DFT results

Crystal & Symmetry & Case & Method & Result \\
\hline
tetragonal MgCo2B2(100) surface & I4/mmm & d_slab = 3.4 Å & SCAN+rVV10 & N(E) within ~0.2 eV of E_F 0.659 states/eV per atom \\
Li2NiIn & F-43m & (110) surface, 4.3 Å film & PBEsol & N(E) within ~0.2 eV of E_F 0.461 states/eV per atom \\
orthorhombic Zr2Ru3PdSi3(110) surface & Amm2 & d_slab = 5.3 Å & WC & N(E) within ~0.2 eV of E_F 0.591 states/eV per atom \\
tetragonal CoPtNi2 & I4/mmm & - & PBEsol & N(E) within ~0.2 eV of E_F 1.304 states/eV per atom; mean Fermi velocity ⟨v_F⟩ 2.693 10⁵ m/s; spin polarization ratio near the Fermi energy -67.90 %; Hill shear modulus 106.7 GPa; E_VRH 278.8 GPa; elastic stiffness c11 329.1 GPa \\
Mn2Bi3 & - & (0001) film, about 9 Å thick, with Cr for the outermost Mn & r2SCAN & N(E) within ~0.2 eV of E_F 0.603 states/eV per atom; spin polarization ratio near the Fermi energy 26.32 %; largest on-site spin moment 4.146 μ_B \\
Ta4WC5 & I4/mmm & (001) surface, 11.0 Å film & r2SCAN & N(E) within ~0.2 eV of E_F 0.336 states/eV per atom \\
hexagonal NbCu2(11-20) surface & P6/mmm & d_slab = 4.2 Å & HSE12s+SOC & N(E) within ~0.2 eV of E_F 0.843 states/eV per atom \\
rhombohedral RhMn3Te8 & R-3m & ultrathin sheet, 1-layer & HSE06 & N(E) within ~0.2 eV of E_F 0.243 states/eV per atom; largest on-site spin moment 3.879 μ_B \\